Task: estimate the LDA result for Rb2CuBr3Cl [Amm2] (remark: not the ground state).
Answer: total magnetic moment per atom 0.00 Bohr magnetons per atom

Task: estimate the HSEsol result for infinite-layer LaNiO2 (under biaxial strain of -2.4% in the (001) plane).
Answer: calculated VBM–CBM gap 0.00 eV